{"formula": "Al₃₂N", "sg": "P-43m, cubic", "case": "no spin", "xc": "DFT-r2SCAN", "average volume per atom [Å³/atom]": 16}
{"formula": "Fe₂Ni₅Ga", "sg": "Fmmm, orthorhombic", "case": "(110) facet", "xc": "RPBE", "remark": "on (110), O next to Fe, H to Fe and Ni", "E_a(H₂O(g) dissociative adsorption, RPBE) [eV]": 0.65, "dissociation barrier of adsorbed H₂O (RPBE) [eV]": 0.85, "transition-state energy E_TS for dissociative adsorption of H₂O with the RPBE functional [eV]": 0.65}
{"formula": "AgIn5Te8", "sg": "C2", "xc": "the study of doping limits (r2SCAN+rVV10, against HSE06's band edges)", "E_CBM − E_pin for n-type doping [eV]": -0.022, "Fermi-level limit for hole doping, measured upward from the top of the valence band [eV]": 0.19}
{"formula": "ordered Ga₀.₈₇₅Al₀.₁₂₅Bi", "sg": "F-43m, cubic", "xc": "DFT-HSE06", "computed energy band gap [eV]": 0.0}